Computed values

Q: What does PET-MAD-S 1.6 (machine-learned potential) give for Na<sub>2</sub>TlAlCl<sub>6</sub> (space group P4/mmm)?
A: The heat of formation is -1.40 eV per atom.